{"formula": "SrAu2Zn2", "sg": "P4/nmm", "case": "(100) surface, 9.0 Å film", "xc": "r2SCAN", "surface energy [J/m^2]": 0.80}
{"formula": "GaAl2PSb2", "sg": "Imm2", "case": "(100) surface, 10.5 Å film", "xc": "vdW-DF2", "remark": "doubtful: it includes the strain energy of another functional's geometry", "surface energy [J/m^2]": 0.55}